First-principles data

| compound | system | functional | remark | result |
|---|---|---|---|---|
| Al(N(CH3)2)2 adsorbed on Al/Cu-terminated θ-CuAl2(101) | - | rev-vdW-DF2 | this method missed its lab check | formation energy referenced to solid Al and gas-phase CH₄, NH₃ and H₂ 1.73 eV |
| Ni(PF₃) adsorbate on NiAl(100), Al-terminated | - | optB88-vdW//rev-vdW-DF2 | the same calculation in rev-vdW-DF2 missed its lab check | formation energy referenced to solid Ni and gas-phase HF, PH₃ and H₂ -3.62 eV |
| CH₃O on Ru(0001) with 9.8 preadsorbed O atoms per nm² | surface cell area 1.02 nm² | optB88-vdW//rev-vdW-DF2 | the same calculation in rev-vdW-DF2 missed its lab check on clean surfaces | energy of formation from CH₄(g), H₂O(g) and H₂(g) 0.59 eV; ΔE_ads relative to the clean surface (positive = weaker adsorption) 0.31 eV |
| an interstitial O2 molecule in amorphous In-Ga-Zn oxide (In:Ga:Zn = 5:1:3) | at a site beside a void where it rests at charge 0 as a triplet O2 molecule, with O bonded to Zn at 2.18 Å, Zn at 2.28 Å, and O bonded to In at 2.60 Å, Fermi level at the conduction band minimum, against O2 gas | HSE06 | a learned potential made the glass; not checked against measurements, and a related check on crystals missed; without dispersion; one site in one model | E_f (q = -1) 0.49 eV; E_f (q = -2) 0.29 eV |
| Hf on Al's site near the interface of amorphous HfO2 on amorphous Al2O3 | 1.1 Å into the amorphous Al2O3 from interface 1, at a site bonded to 5 O, Fermi level at the VBM of amorphous HfO2, against hcp Hf and fcc Al | HSE06 | one site in one model; not converged with the cell's size; a hybrid's energy for a metal is a doubtful reference; not checked against measurements | E_f (q = -1) 5.30 eV |
| Al replacing Zr near the interface of an amorphous ZrO₂ layer on amorphous Al₂O₃ | 1.3 Å into the amorphous ZrO2 from interface 1, at a site bonded to 7 O, Fermi level at the VBM of amorphous ZrO2, against fcc Al and hcp Zr | HISS | one site in one model; a hybrid's energy for a metal is a doubtful reference; not checked against measurements | E_f (q = -1) 6.18 eV |
| near-interfacial O_i defect in a heterostructure of a-Al₂O₃ on bixbyite In₂O₃(001) | 0.4 Å into the amorphous Al2O3 from interface 2, bonded to 2 Al + 1 In at charge +2, bonded to 4 Al at charge -2, Fermi level at the VBM of bixbyite In2O3, against O2 molecules | HSE06 | one site in one model; its depth differs with its charge; not checked against measurements | E_f (q = -2) 6.14 eV |
| interstitial O near the interface of Si2N2O on Si(001) | 0.6 Å into the Si from interface 2, bonded to 2 Si at charge 0, bonded to 2 Si at charge -2, Fermi level at the VBM of Si, against O2 molecules | HSE06 | one site in one model; the defect moves or rebonds away from this site; not checked against measurements | E_f (q = 0) -3.77 eV; E_f (q = -1) 0.40 eV |
| SiH2Cl adsorbed on Si-terminated TaSi2(10-12) precovered with 7.9 CH3 per nm² | 1.53 nm² cell | optB88-vdW//rev-vdW-DF2 | the same calculation in rev-vdW-DF2 missed its lab check on clean surfaces; the surface itself rearranges; the layer has a lower arrangement that the search missed | energy of formation from SiH₄(g), HCl(g) and H₂(g) -1.37 eV; ΔE_ads relative to the clean surface (positive = weaker adsorption) 0.21 eV |
| Al(C2H5)Cp adsorbed on Al-terminated D023-ZrAl3(110) | - | RPBE//rev-vdW-DF2 | the same calculation in rev-vdW-DF2 missed its lab check; some starts fell apart, so it may be short-lived | formation energy E_f with respect to solid aluminum and gaseous CH₄ and H₂ 7.87 eV |
| near-interface O vacancy at SiO₂ on fully relaxed Si₀.₂₅Ge₀.₇₅(001) | SiO₂ (amorphous), 4.0 Å in from interface 1, site with silicon coordination 2, μ_e at the Si₀.₂₅Ge₀.₇₅ valence band top, energy referred to O₂ molecules | r2SCAN | one site in one model; not converged with the cell's size; not checked against measurements | E_f (q = +2) 9.59 eV |
| rhodium(ethylcyclopentadienyl)(cyclo-CCH₂CH₂CHCHCH₂CH₂CH) adsorbate on the Rh(100) surface | - | optB88-vdW//rev-vdW-DF2 | the same calculation in rev-vdW-DF2 missed its lab check; an adsorbate's ring lies on the surface, and has nearly left its metal; some starts fell apart, so it may be short-lived | formation energy E_f with respect to solid rhodium and gaseous CH₄ and H₂ 11.48 eV |
| O_i in a-In-Ga-O (In:Ga = 1:5) | at a site where it rests at charge 0 as a peroxide ion, with O bonded to Ga at 1.87 Å, Ga at 2.12 Å, and O bonded to Ga at 1.89 Å, Fermi level at the conduction band minimum, against ½O2 | r2SCAN | a learned potential made the glass; not checked against measurements, and a related check on crystals missed; one site in one model; includes a lasting rearrangement of the glass | E_f (q = -2) -1.70 eV |
| C₂H₅ adsorbed on CO-precovered Ir(111) with 7.8 CO per nm² | surface cell area 1.03 nm² | r²SCAN+rVV10//rev-vdW-DF2 | the same calculation in rev-vdW-DF2 missed its lab check on clean surfaces; the layer rearranges into a higher form than its reference, and a lower one may exist | ΔE_f [CH₄(g)/H₂(g) reference] 1.24 eV; ΔE_ads relative to the clean surface (positive = weaker adsorption) 0.47 eV |
| SiH₂CH₃ adsorbed on the Si-terminated Mo₃Si(110) surface pre-covered by 5.9 I nm⁻² | surface cell area 1.35 nm² | r²SCAN+rVV10//rev-vdW-DF2 | the same calculation in rev-vdW-DF2 missed its lab check on clean surfaces | energy of formation from CH₄(g), SiH₄(g) and H₂(g) 0.26 eV; ΔE_ads relative to the clean surface (positive = weaker adsorption) 1.46 eV |
| SiHCl2 adsorbed on Si-terminated MnP-type RhSi(011) (axes b < a < c) precovered with 4.4 PF3 per nm² | surface cell area 1.58 nm² | r²SCAN+rVV10//rev-vdW-DF2 | the same calculation in rev-vdW-DF2 missed its lab check on clean surfaces | energy of formation from HCl(g), SiH₄(g) and H₂(g) -2.04 eV |